DFT results

Q: What does HSE06 give for a Si atom (bonded to 3 O at 1.62 to 1.63 Å and 1 Si at 2.48 Å; 1.2 Å from the defect's centre; 4.9 Å into the amorphous SiO2 from the interface) at an O vacancy (charge 0; 3.9 Å into the amorphous SiO2 from the interface) in a stack of SiO$_{2}$/Si(001) interface (remark: one small model of the interface)?
A: The intrinsic-atomic-orbital (IAO) charge of Si (ground state) is 1.39 e.